| formula | space group | theory | maximum on-site magnetic moment [μ_B] | magnetic polarization J [T] | spin polarization ratio at the Fermi energy (absolute value) [%] |
|---|---|---|---|---|---|
| Zr3TiFe8 | #160 | DFT (r2SCAN) | 2.53 | 0.94 | 4 |